At the transition-state theory on r2SCAN+rVV10 level, an isolated In adatom on Al(110) (remark: this method missed its lab check on barriers) shows a rate per path of hopping in the second easiest direction (25 °C) of 2.1 s⁻¹, a rate per path of hopping in the second easiest direction (100 °C) of 520 s⁻¹, a rate per path of hopping in the second easiest direction (250 °C) of 280000 s⁻¹ and a rate per path of hopping in the second easiest direction (400 °C) of 9.1e+06 s⁻¹.
At the transition-state theory on RPBE with PBEsol's prefactor level, an isolated Os adatom on Ru(10-10) (remark: the same calculation in r2SCAN+rVV10 missed its lab check on barriers; functionals disagree on its spin; the slab's magnetism may be an artefact) shows a rate per path of hopping in the second easiest direction (25 °C) of 4.4e-07 s⁻¹, a rate per path of hopping in the second easiest direction (100 °C) of 0.0023 s⁻¹, a rate per path of hopping in the second easiest direction (250 °C) of 41 s⁻¹ and a rate per path of hopping in the second easiest direction (400 °C) of 9200 s⁻¹.
According to transition-state theory on HSE06//r2SCAN+rVV10 with r2SCAN+rVV10's prefactor, a single Pt adatom on the uncovered wurtzite ZnO(10-10) surface (remark: the same calculation in r2SCAN+rVV10 missed its lab check on barriers; the adatom is metastable, as it's lower once it enters or rearranges the surface) has a rate per path of hopping in the second easiest direction (25 °C) of 1.1e-13 s⁻¹, a rate per path of hopping in the second easiest direction (100 °C) of 1.4e-08 s⁻¹, a rate per path of hopping in the second easiest direction (250 °C) of 0.0087 s⁻¹ and a rate per path of hopping in the second easiest direction (400 °C) of 14 s⁻¹.
At the transition-state theory on r2SCAN+rVV10 with rev-vdW-DF2's prefactor level, a single Ga atom adsorbed on clean RuAl(110) (remark: this method missed its lab check on barriers; the program warned about an electronic state; the slab's magnetism may be an artefact) shows a rate per path of hopping in the second easiest direction (25 °C) of 0.0017 s⁻¹, a rate per path of hopping in the second easiest direction (100 °C) of 2.1 s⁻¹, a rate per path of hopping in the second easiest direction (250 °C) of 7000 s⁻¹ and a rate per path of hopping in the second easiest direction (400 °C) of 620000 s⁻¹.
According to transition-state theory on rev-vdW-DF2 with r2SCAN+rVV10's prefactor, an adsorbed In monomer on the p(2×2) buckled-dimer phase of clean Si(100) (remark: the same calculation in r2SCAN+rVV10 missed its lab check on barriers; the search for paths was incomplete) has a rate per path of hopping in the second easiest direction (25 °C) of 1.1e+07 s⁻¹, a rate per path of hopping in the second easiest direction (100 °C) of 1.3e+08 s⁻¹, a rate per path of hopping in the second easiest direction (250 °C) of 2.2e+09 s⁻¹ and a rate per path of hopping in the second easiest direction (400 °C) of 1.1e+10 s⁻¹.
At the transition-state theory on PBEsol with r2SCAN+rVV10's prefactor level, an isolated N adatom on Mo(211) (remark: the same calculation in r2SCAN+rVV10 missed its lab check on barriers) shows a rate per path of hopping in the second easiest direction (25 °C) of 2e-06 s⁻¹, a rate per path of hopping in the second easiest direction (100 °C) of 0.011 s⁻¹, a rate per path of hopping in the second easiest direction (250 °C) of 210 s⁻¹ and a rate per path of hopping in the second easiest direction (400 °C) of 50000 s⁻¹.
According to transition-state theory on PBEsol, an isolated Mn adatom on W(211) (remark: the same calculation in r2SCAN+rVV10 missed its lab check on barriers; the search for paths was incomplete; a saddle lies slightly off the traced path) has a rate per path of hopping in the second easiest direction (25 °C) of 1e-14 s⁻¹, a rate per path of hopping in the second easiest direction (100 °C) of 2.3e-09 s⁻¹, a rate per path of hopping in the second easiest direction (250 °C) of 0.0029 s⁻¹ and a rate per path of hopping in the second easiest direction (400 °C) of 6.9 s⁻¹.
According to transition-state theory on HSE06//r2SCAN+rVV10 with r2SCAN+rVV10's prefactor, a single Y atom adsorbed on clean AlN(10-10) (remark: the same calculation in r2SCAN+rVV10 missed its lab check on barriers) has a rate per path of hopping in the second easiest direction (25 °C) of 3.5e-31 s⁻¹, a rate per path of hopping in the second easiest direction (100 °C) of 1.9e-22 s⁻¹, a rate per path of hopping in the second easiest direction (250 °C) of 1.8e-12 s⁻¹ and a rate per path of hopping in the second easiest direction (400 °C) of 6.1e-07 s⁻¹.